S1 Se3 Zr2 [Cm], neutral Zr vacancy defect (next to 2 S and 4 Se), vs. pure elements, 36 atoms/cell by LDA (remark: doubtful: it includes the strain energy of another functional's geometry) => formation energy 7.4 eV
In4 P3 Sb1 [P3m1], neutral In vacancy defect (site 3 of 4), vs. pure elements, 32 atoms/cell by r2SCAN (remark: doubtful) => formation energy 3.7 eV
K3 Nb1 O9 Ta2 [P4/mmm], neutral antisite Nb on the Ta sublattice, vs. pure elements, 30 atoms/cell by PBE (remark: doubtful: it includes the strain energy of another functional's geometry) => formation energy 0.8 eV
FeSi-type RuSi [P213], neutral Ru vacancy, 32-atom cell, Si-rich by PBE (remark: doubtful: it includes the strain energy of another functional's geometry) => formation energy 0.1 eV
ZrSnSe4 [Imma], neutral Se vacancy (next to 2 Sn and 1 Zr), 24-atom cell, from the pure elements by PBEsol (remark: doubtful: it includes the strain energy of another functional's geometry) => formation energy 0.6 eV
Ga1 O4 Tl1 Zn1 [R3m], neutral Tl vacancy defect, vs. pure elements, 28 atoms/cell by SevenNet-0 (machine-learned potential) => formation energy 5.0 eV
Co1 Cu1 [R-3m], neutral Cu vacancy defect, Co-rich environment, 32 atoms per supercell by PBEsol => formation energy 1.6 eV
Al2 As3 Ga1 [P3m1], neutral Al vacancy defect (site 2 of 2), vs. pure elements, 24 atoms/cell by r2SCAN (remark: doubtful) => formation energy 4.2 eV
YSc2N3 [P-3m1], neutral Y-on-Sc antisite (site 2 of 3), 36-atom cell, from the pure elements by optB86b-vdW (remark: doubtful: it includes the strain energy of another functional's geometry) => formation energy 0.5 eV
HfSi5N8 [I-4], neutral N vacancy (next to 3 Si), 28-atom cell, from the pure elements by PBEsol (remark: doubtful) => formation energy 4.9 eV
Ge1 Si2 [P3m1], neutral antisite Si on the Ge sublattice (site 2 of 4), Ge-rich environment, 48 atoms per supercell by PET-MAD-S 1.6 (machine-learned potential) => formation energy 0.0 eV
In1 Mn1 O3 [P63/mmc], neutral O vacancy defect (3-fold site), vs. pure elements, 30 atoms/cell by vdW-DF (remark: not the ground state; doubtful: it includes the strain energy of another functional's geometry) => formation energy 3.8 eV
thiospinel ZnCo2S4, neutral Zn vacancy defect, vs. pure elements, 28 atoms/cell by PBE => formation energy 2.1 eV
CaHfNi2C2 [P-4m2], neutral Hf vacancy, 24-atom cell, from the pure elements by PBE (remark: doubtful: it includes the strain energy of another functional's geometry) => formation energy 5.4 eV
Mg3ZnO4 [Pm-3m], neutral O vacancy (next to 6 Mg), 32-atom cell, from the pure elements by r2SCAN (remark: doubtful: it includes the strain energy of another functional's geometry) => formation energy 7.5 eV
Mo2SiGe3 [Pmc21], neutral Ge interstitial, 24-atom cell, from the pure elements by PET-MAD-S 1.6 (machine-learned potential) => formation energy 5.2 eV
C3 Hf4 N1 [Pm-3m], neutral Hf vacancy defect (next to 4 C and 2 N), vs. pure elements, 32 atoms/cell by LAK (remark: doubtful: it includes the strain energy of another functional's geometry) => formation energy 6.3 eV
La1 O3 Y1 [C2/m], neutral O vacancy defect (site 1 of 3), vs. pure elements, 30 atoms/cell by PBEsol => formation energy 6.6 eV
SnSiGe2 [P-4m2], neutral Si vacancy, 32-atom cell, from the pure elements by r2SCAN (remark: doubtful) => formation energy 2.7 eV
Mo1 Se4 W1, neutral Mo vacancy defect in a sheet, vs. pure elements, 36 atoms/cell by PET-OMat-S (machine-learned potential) => formation energy 4.6 eV
S1 Se1 Zn2 [P-4m2], neutral Zn vacancy defect, vs. pure elements, 32 atoms/cell by PBE+D3 (remark: doubtful: it includes the strain energy of another functional's geometry) => formation energy 3.5 eV
Pt2 S2 Se1 Te1 [Pm], neutral Te self-interstitial, vs. pure elements, 24 atoms/cell by PBE+D3(BJ) => formation energy 2.2 eV
As1 Mo1 [P63/mmc], neutral N interstitial, Mo-rich environment, 32 atoms per supercell by PBEsol (remark: doubtful) => formation energy 1.7 eV
GeSi2N4 [Pm], neutral Ge-on-Si antisite (site 1 of 4), 28-atom cell, from the pure elements by PET-OMat-S (machine-learned potential) => formation energy 2.3 eV